{"compound": "Ga2CO", "space_group": "P3m1", "method": "PBE+D3(BJ)", "remark": "doubtful: it includes the strain energy of another functional's geometry", "ΔEf [eV per atom]": -0.5}